Task: estimate the WC result for InNa (#221) (remark: doubtful: it includes the strain energy of another functional's geometry).
Answer: mixing enthalpy (reference states: Na and In, both in space group Im-3m) -65.65 meV atom⁻¹